First-principles data

formula, symmetry, system, theory, result, expt.
MnGaAl, Amm2, -, DFT (r2SCAN), largest site-resolved magnetic moment 2.38 μ_B; saturation magnetisation μ_0M_s 0.00 T; spin polarization ratio at the Fermi energy (absolute value) 0.00 %; E(lowest non-FM order) − E(FM) -34 meV per magnetic atom, -
MgZrSb, I4/mmm, -, "Meep, on r2SCAN", contrast of the reticle's dense line/space pattern 91.8 %; best focus (BF) difference between two pitches on the photomask 12.3 nm, -
Y2PtGe, P21/m, -, "r2SCAN, from the optical spectrum", plasma frequency ω_p of the free electrons 2.14 eV, -
chalcopyrite AgGaS2, I-42d, -, "r2SCANh, of the electrons alone, at long wavelengths", birefringence 0.057; refractive index (RI) 2.407, "size of the birefringence 0.053 (single crystal, negative (ne < no)), refractive index 2.4 (chalcopyrite)"
Zn4Te3S, P-43m, -, DFT (r2SCAN), net magnetization 0.00 μB/atom, -
Mn2ScO6, P-31m, -, DFT (r2SCAN), "phonon mean free path at which the normalized cumulative κ_L reaches 0.5 (BTE with r2SCAN, T = 300 K) 31.0 nm; four-phonon contribution to the total scattering rate of heat-carrying phonons at 300 K (BTE, r2SCAN) 3.0 %", -
Cs2HgSbBr6, Fm-3m, (110) surface, r2SCAN+rVV10, work function 5.17 eV, -
spinel CdIn2O4, -, -, DFT (r2SCAN), "κ_lat along the a axis at 300 K from the phonon Boltzmann equation in r2SCAN 16.59 W m⁻¹ K⁻¹; b-axis lattice thermal conductivity at 300 K from the Boltzmann transport equation with r2SCAN 16.59 W m⁻¹ K⁻¹; c-axis κ_lat at 300 K from first-principles Boltzmann transport (r²SCAN) 16.59 W m⁻¹ K⁻¹; phonon mean free path at which the normalized cumulative κ_L reaches 0.5 (BTE with r2SCAN, T = 300 K) 168.3 nm; isotopically pure average lattice thermal conductivity at 300 K (r2SCAN, BTE) 16.72 W m⁻¹ K⁻¹; four-phonon contribution to the total scattering rate of heat-carrying phonons at 300 K (BTE, r2SCAN) 4.6 %", -
Ti3NbAl2C2, P3m1, -, DFT (r2SCAN), mean atomic volume 14.0 A^3/atom, -
W7MoSe16, P-6m2, -, r2SCAN+rVV10, B_0 52 GPa, -
CdZn2Te3, Cc, -, r2SCAN+rVV10, B_0 49 GPa, -
CaPtSb, Pnma, -, DFT (r2SCAN), maximum phonon frequency ω_max at the Gamma point (no NAC) 213 cm⁻¹; frequency of the lowest-lying optical mode 59 cm⁻¹; Ca vibrational wavenumber (in phase with its own images) 174.5 cm⁻¹, -